Ca4Rh [No. 221] by DFT-r2SCAN → unscreened plasma energy of free electrons 3.76 eV, lowest plasmon 5.34 eV, plasmonic quality −ε1/ε2 at 633 nm 0.51, sunlight absorbed by an opaque piece 37 %, daylight through a 10 nm film 46 %, mean interband ε2 from 800 to 2500 nm 25
Ca2Au5Si [I4mm] by DFT-r2SCAN → unscreened plasma energy of free electrons 3.87 eV, least unscreened plasma energy over polarisations 2.83 eV, plasmonic quality −ε1/ε2 at 633 nm 0.61, sunlight absorbed by an opaque piece 32 %, daylight through a 10 nm film 30 %, width of hyperbolic range 0.00 eV
Sc2IrZn [No. 123] by DFT-r2SCAN → unscreened plasma energy of free electrons 4.49 eV, least unscreened plasma energy over polarisations 4.04 eV, lowest plasmon 14.10 eV, sunlight absorbed by an opaque piece 45 %, daylight through a 10 nm film 30 %, width of hyperbolic range 0.00 eV
Ni4AgIn [No. 216] by DFT-r2SCAN → unscreened plasma energy of free electrons 5.37 eV, lowest plasmon 10.92 eV, plasmonic quality −ε1/ε2 at 633 nm 0.63, sunlight absorbed by an opaque piece 32 %, daylight through a 10 nm film 29 %, mean interband ε2 from 800 to 2500 nm 36
BaInBi3 [No. 31] by r2SCAN+rVV10 → unscreened plasma energy of free electrons 3.22 eV, least unscreened plasma energy over polarisations 2.75 eV, lowest plasmon 10.36 eV, plasmonic quality −ε1/ε2 at 633 nm 0.01, sunlight absorbed by an opaque piece 43 %, daylight through a 10 nm film 26 %
BaMg4 [I4/mmm] by DFT-r2SCAN → unscreened plasma energy of free electrons 4.15 eV, least unscreened plasma energy over polarisations 3.92 eV, lowest plasmon 9.46 eV, plasmonic quality −ε1/ε2 at 633 nm 0.98, sunlight absorbed by an opaque piece 29 %, daylight through a 10 nm film 29 %
Ba5O4 [No. 87] by r2SCAN+rVV10 → unscreened plasma energy of free electrons 2.93 eV, least unscreened plasma energy over polarisations 2.15 eV, lowest plasmon 2.14 eV, width of clear window above plasmon 2.05 eV, sunlight absorbed by an opaque piece 69 %, daylight through a 10 nm film 90 %
Zr6PdAl2 [No. 189] by DFT-r2SCAN → unscreened plasma energy of free electrons 3.78 eV, least unscreened plasma energy over polarisations 2.46 eV, lowest plasmon 15.43 eV, sunlight absorbed by an opaque piece 42 %, daylight through a 10 nm film 19 %, width of hyperbolic range 0.00 eV
Hf3IrAl3Ge2 [No. 189] by DFT-r2SCAN → unscreened plasma energy of free electrons 3.36 eV, least unscreened plasma energy over polarisations 2.42 eV, lowest plasmon 18.52 eV, sunlight absorbed by an opaque piece 47 %, daylight through a 10 nm film 19 %, width of hyperbolic range 0.00 eV
Zr3Ni8Zn [No. 160] by DFT-r2SCAN → unscreened plasma energy of free electrons 2.17 eV, least unscreened plasma energy over polarisations 1.88 eV, lowest plasmon 15.14 eV, plasmonic quality −ε1/ε2 at 633 nm 0.28, sunlight absorbed by an opaque piece 36 %, daylight through a 10 nm film 20 %
YRh5Si2 [No. 71] by DFT-r2SCAN → unscreened plasma energy of free electrons 4.28 eV, least unscreened plasma energy over polarisations 3.70 eV, lowest plasmon 18.74 eV, plasmonic quality −ε1/ε2 at 633 nm 0.24, sunlight absorbed by an opaque piece 37 %, daylight through a 10 nm film 24 %
La2PdSn4 [No. 38] by DFT-r2SCAN → unscreened plasma energy of free electrons 3.61 eV, least unscreened plasma energy over polarisations 2.52 eV, lowest plasmon 12.59 eV, plasmonic quality −ε1/ε2 at 633 nm 0.05, sunlight absorbed by an opaque piece 47 %, daylight through a 10 nm film 27 %
Pd2Pt5Sn [No. 55] by DFT-r2SCAN → unscreened plasma energy of free electrons 3.86 eV, least unscreened plasma energy over polarisations 3.27 eV, lowest plasmon 23.51 eV, plasmonic quality −ε1/ε2 at 633 nm 0.60, sunlight absorbed by an opaque piece 30 %, daylight through a 10 nm film 21 %
Ca2AgAu2 [No. 71] by DFT-r2SCAN → unscreened plasma energy of free electrons 5.17 eV, least unscreened plasma energy over polarisations 4.39 eV, lowest plasmon 8.32 eV, plasmonic quality −ε1/ε2 at 633 nm 1.4, sunlight absorbed by an opaque piece 32 %, daylight through a 10 nm film 47 %
RuRhAl2 [No. 123] by DFT-r2SCAN → unscreened plasma energy of free electrons 6.15 eV, least unscreened plasma energy over polarisations 5.93 eV, lowest plasmon 20.96 eV, sunlight absorbed by an opaque piece 43 %, daylight through a 10 nm film 36 %, width of hyperbolic range 0.00 eV
HfCuBi [No. 139] by r2SCAN+rVV10 → unscreened plasma energy of free electrons 3.55 eV, least unscreened plasma energy over polarisations 1.16 eV, lowest plasmon 14.08 eV, plasmonic quality −ε1/ε2 at 633 nm 0.22, sunlight absorbed by an opaque piece 42 %, daylight through a 10 nm film 22 %